DFT results

formula, theory, remark, ideal work of separation (W_sep) [J/m2]
P6/mmm ScB2(10-11) on P-3m1 Ag2BaS2(0001), r2SCAN+rVV10, this method failed a lab check: work of separation, 1.46